First-principles data

thallium zinc fluoride TlZnF3 [#221] by HSE06 → formation energy -2.21 eV per atom
zinc tin oxide Zn2SnO4 [#91] by DD-RSH-CAM with spin-orbit coupling → calculated band gap 4.76 eV
In10Si2O19 [#36] by the study of doping limits (r2SCAN, against HSE06's band edges) → p-type doping limit above the valence-band top 3.04 eV
cesium bismuth cadmium telluride CsBiCdTe3 [#63] by r2SCAN+rVV10 → net magnetic moment 0.00 μB per atom
ordered NiSn0.75Si0.25 [#11] by r²SCAN → net magnetic moment 0.00 μB per atom
calcium lanthanum carbide CaLa2C [#164] by r²SCAN → volume 31.8 Å³ per atom
SrRh2B2 [Fddd] by PBEsol → shear modulus 62 GPa, Young's modulus 165 GPa
Zn2NCl [#33] by an optimally tuned hybrid (PBE-based) → tuned share of exact exchange at short range 22.8 %, spread of the Wannier function that it's tuned on 1.55 Å²
Er2Si2O7 [#14] by r²SCAN → binding energy of a hydrogen-like donor 121.6 meV, orbital radius of a hydrogen-like donor 6.9 Å, static permittivity that screens a point charge 9.0
ordered ZnSe0.8S0.2 [#160] by the study of doping limits (r2SCAN, against HSE06's band edges) → n-type doping limit below the conduction-band bottom -0.10 eV, p-type doping limit above the valence-band top -0.50 eV
bismuth titanium molybdenum oxide Bi16Ti15MoO56 [#2] by r²SCAN (remark: the magnetic order is undecided) → largest atomic moment 1.02 μB, magnetisation 0.02 T
MgZn4Te5 [P3m1], Bi on Te's site by the study of a defect (r2SCAN+rVV10, along one configuration coordinate) → width of the defect's emission band at half its height, at 300 K 0.33 eV, defect's Huang-Rhys factor 17.0
Na2BaSi2O6 [#4] by DD-r2SCANH with spin-orbit coupling → calculated band gap 8.31 eV
Pr-Pd-Al compound PrPd2Al [#62] by r²SCAN → density 8.07 g/cm³, energy above competing phases -5 meV/atom, states at Fermi level 0.48 per eV per atom
Sr2Cu2ZrSe5 [C2/m] by HSE06 → calculated band gap 0.60 eV
Ti2VTe4 [C2/m] by r²SCAN → shear modulus 36 GPa, Young's modulus 89 GPa
lithium magnesium tin sulfide Li2MgSnS4 [#82] by HSE06 → formation energy -1.17 eV per atom
Ba2Sr2Au3 [Cmcm] by r²SCAN → density 6.95 g/cm³, energy above competing phases 40 meV/atom, cohesive energy 3.24 eV/atom, states at Fermi level 0.80 per eV per atom
Y-Ni-Ga compound YNi2Ga5 [#71] by r²SCAN → shear modulus 53 GPa, Young's modulus 137 GPa
erbium chromium fluoride ErCrF6 [#225] by r2SCAN+U (remark: 4f moments left out) → net magnetic moment 0.00 μB per atom
Ba-Au-In compound BaAu3In3 [#59] by r2SCAN+rVV10 → net magnetic moment 0.00 μB per atom
huntite-type SmAl3(BO3)4 by DD-r2SCANH (remark: 4f levels left out) → excess of the least direct gap over the band gap by DD-r2SCANH 0.07 eV
Co-Ga-Pb compound Co2GaPb [#225] by r²SCAN → formation energy 0.38 eV per atom
ordered Cd0.8Zn0.2S [#160] by r²SCAN → shear modulus 19 GPa, Young's modulus 51 GPa